{"compound": "Co2Cu5Ni5", "space_group": "C2/m", "method": "r²SCAN+rVV10", "magnetic moment [Bohr magnetons per atom]": 0.5}
{"compound": "Lu4FeCd3", "space_group": "P4/mmm", "method": "r2SCAN", "bulk modulus K [GPa]": 74}